DFT results

formula; symmetry; system; theory; remark; surface energy σ [J/m²]
Pd5Zn (10-10); P-62m; 8.2 Å film; DFT (LDA); doubtful: it includes the strain energy of another functional's geometry; 2.33